DFT-r2SCAN predicts that ordered Ba0.5Sr0.5GaH5 (Imm2, orthorhombic) has a calculated direct gap E_g,dir of 3.883 eV.